Computed values

* aurostibite (AuSb₂): r²SCAN, calibrated isomer shift of ¹²¹Sb -2.21 mm/s